[r2SCAN+rVV10] TaC (100)/ZrN (100) interface: W_sep = 3.86 J m⁻², smallest cross-interface atomic separation = 2.23 angstrom, contact potential = 1.53 eV
[r2SCAN+rVV10] P6/mmm YGa2(10-11) on P21/m Ta2Se3(10-1): W_sep = 0.878 J m⁻², smallest cross-interface atomic separation = 2.53 angstrom, contact potential = -0.443 eV
[r2SCAN+rVV10] NiF2 (101)/Ta2O5 (100) interface: W_sep = 2.28 J m⁻², smallest cross-interface atomic separation = 2.00 angstrom, interface dipole (ID) = -0.0366 eV
[r2SCAN+rVV10] GaP (100)/t-ZrO2 (100) interface: W_sep = 1.44 J m⁻², smallest cross-interface atomic separation = 1.89 angstrom, interface dipole (ID) = 1.49 eV